Ca12MnV7O32 (space group P1)
functional: hybrid DFT (HSE06)
calculated band gap: 3.90 eV

NbNi12Ga3 (space group P4/mmm)
functional: DFT (r2SCAN)
remark: the magnetic order is undecided
net moment: 0.11 μB per atom

SrCa23Ti4O32 (space group Cmmm)
functional: r²SCANh
calculated band gap with spin-orbit coupling: 4.87 eV
density: 3.39 g/cm³
energy above competing phases: 27 meV/atom

CeMoO4 (space group C2/c)
functional: r²SCAN+U
net moment: 0.33 μB per atom